harmonic transition-state theory on optB88-vdW//rev-vdW-DF2 predicts that the surface reaction RhO(acac)(ads) → Rh(acac)(ads) + O(ads) on Rh(111) (acac: acetylacetonate) (remark: the same calculation in rev-vdW-DF2 missed its lab check on barriers) has a log10 of the forward rate constant in s⁻¹ (200 °C) of 7.8, a log10 of the forward rate constant in s⁻¹ (300 °C) of 8.8, a log10 of the forward rate constant in s⁻¹ (400 °C) of 9.5 and a log10 of the backward rate constant in s⁻¹ (300 °C, per site at unit coverages) of 10.8.